Within DFT (r2SCAN), an In atom (bonded to 5 O; 3.81 Å from the defect) at an O vacancy (charge 0; the missing O was bonded to 3 In and 1 Zn; nearest metals In at 1.7 Å, In at 2.2 Å, Zn at 2.3 Å, In at 2.7 Å and Zn at 3.4 Å) in amorphous indium zinc oxide with an atomic In:Zn ratio of 2:1 (remark: such values missed their lab check, which had only other elements; a learned potential made the glass; it may ionize in a larger cell) is found to have a quadrupole coupling C_Q of ¹¹⁵In of -137 MHz and a field-gradient asymmetry η of 0.80.
Within DFT (r2SCAN), an In atom (bonded to 5 O and 2 H; to 6 O without the defect; 1.96 Å from the defect) at an O vacancy holding two H (charge 0; as two H on metals; the missing O was bonded to 2 In and 1 Ga; nearest metals Ga at 2.0 Å, In at 2.0 Å, In at 2.2 Å, Ga at 3.2 Å and Ga at 3.4 Å) in amorphous In-Ga-Zn-O (In:Ga:Zn = 3:2:1) (remark: such values missed their lab check, which had only other elements; a learned potential made the glass) is found to have a quadrupole coupling C_Q of ¹¹⁵In of -155 MHz and a field-gradient asymmetry η of 0.17.
An In atom (bonded to 5 O at 2.05 to 2.20 Å) in amorphous indium zinc oxide with an atomic In:Zn ratio of 5:1 (no defects, quench #5) was studied in LAK on r²SCAN geometries (remark: such values missed their lab check, which had only other elements; a learned potential made the glass), where its quadrupole coupling C_Q of ¹¹⁵In equals 331 MHz.
Within HSE06 on r²SCAN geometries, an In atom (bonded to 6 O; to 5 O without the defect; 2.71 Å from the defect) at interstitial H (charge +1; as a hydroxyl; nearest metals In at 2.5 Å, In at 2.6 Å, In at 2.7 Å, In at 2.7 Å and Ga at 3.2 Å) in amorphous indium gallium oxide with an atomic In:Ga ratio of 2:1 (remark: such values missed their lab check, which had only other elements; a learned potential made the glass) is found to have a quadrupole coupling C_Q of ¹¹⁵In of 197 MHz.
Within DFT (r2SCAN), an In atom (bonded to 5 O; to 4 O without the defect; 2.63 Å from the defect) at an O vacancy holding one H (charge -1; as H on metal; the missing O was bonded to 1 In and 2 Ga; nearest metals Ga at 2.0 Å, Ga at 2.2 Å, In at 2.3 Å, In at 2.8 Å and In at 3.5 Å) in amorphous indium gallium oxide with an atomic In:Ga ratio of 1:1 (remark: such values missed their lab check, which had only other elements; a learned potential made the glass; metals trap two of the electrons, and in HSE06 such forms are almost never as stable as charge +1; includes a lasting rearrangement of the glass) is found to have a quadrupole coupling C_Q of ¹¹⁵In of -306 MHz and a field-gradient asymmetry η of 0.34.
An In atom (bonded to 5 O and 1 H; to 5 O without the defect; 1.82 Å from the defect) at interstitial H (charge -1; as H on metal; nearest metals Zn at 1.6 Å, In at 1.8 Å, Zn at 2.4 Å, Zn at 2.9 Å and Zn at 3.1 Å) in amorphous indium zinc oxide with an atomic In:Zn ratio of 1:2 was studied in HSE06 on r²SCAN geometries (remark: such values missed their lab check, which had only other elements; a learned potential made the glass; usually not the lowest form at this charge), where its quadrupole coupling C_Q of ¹¹⁵In equals -295 MHz.
Within LAK on r²SCAN geometries, an In atom (bonded to 5 O; 3.78 Å from the defect) at an O vacancy holding one H (charge +1; as H on metal; the missing O was bonded to 1 In, 1 Ga and 1 Zn; nearest metals Ga at 1.8 Å, Zn at 2.0 Å, In at 2.2 Å, In at 3.3 Å and In at 3.7 Å) in amorphous In-Ga-Zn-O (In:Ga:Zn = 10:1:1) (remark: such values missed their lab check, which had only other elements; a learned potential made the glass; the structure isn't a minimum in HSE06) is found to have a quadrupole coupling C_Q of ¹¹⁵In of -186 MHz.
Within HSE06 on r²SCAN geometries, an In atom (with a share of the trapped electrons; neighbours O at 2.09, 2.16, 2.27 and 2.50 Å; nearest metal In at 2.92 Å; 1.61 Å from the defect) at an O vacancy holding one H (charge -1; as H on metal; the missing O was bonded to 2 In and 2 Ga; nearest metals In at 1.6 Å, In at 2.1 Å, Ga at 2.2 Å, Ga at 2.3 Å and Zn at 3.4 Å) in amorphous In-Ga-Zn-O (In:Ga:Zn = 2:3:1) (remark: such values missed their lab check, which had only other elements; a learned potential made the glass; metals trap two of the electrons, and in HSE06 such forms are almost never as stable as charge +1) is found to have a quadrupole coupling C_Q of ¹¹⁵In of -257 MHz and a field-gradient asymmetry η of 0.52.
An In atom (bonded to 6 O; 2.40 Å from the defect) at interstitial H (charge +1; as a hydroxyl; nearest metals In at 2.4 Å, In at 2.4 Å, In at 2.5 Å, In at 2.7 Å and In at 3.5 Å) in amorphous In2O3 was studied in DFT (r2SCAN) (remark: such values missed their lab check, which had only other elements; a learned potential made the glass; the structure isn't a minimum in HSE06), where its quadrupole coupling C_Q of ¹¹⁵In equals 232 MHz and its field-gradient asymmetry η equals 0.55.
An In atom (bonded to 5 O; 2.89 Å from the defect) at an O vacancy holding one H (charge +1; as H on metal; the missing O was bonded to 3 In and 1 Zn; nearest metals In at 2.1 Å, In at 2.2 Å, Zn at 2.2 Å, In at 2.4 Å and Ga at 2.9 Å) in amorphous In-Ga-Zn-O (In:Ga:Zn = 3:1:1) was studied in HSE06 on r²SCAN geometries (remark: such values missed their lab check, which had only other elements; a learned potential made the glass), where its quadrupole coupling C_Q of ¹¹⁵In equals 203 MHz.
An In atom (neighbours O at 2.07, 2.09, 2.27 and 2.31 Å; H at 1.80 Å; nearest metal In at 3.09 Å; 1.8 Å from the defect) at interstitial H (charge -1; as H on metal; nearest metals In at 1.8 Å, In at 2.0 Å, Ga at 2.9 Å, In at 3.1 Å and In at 3.3 Å) in amorphous indium gallium oxide with an atomic In:Ga ratio of 3:1 was studied in LAK on r²SCAN geometries (remark: such values missed their lab check, which had only other elements; a learned potential made the glass; usually not the lowest form at this charge), where its quadrupole coupling C_Q of ¹¹⁵In equals -274 MHz and its field-gradient asymmetry η equals 0.71.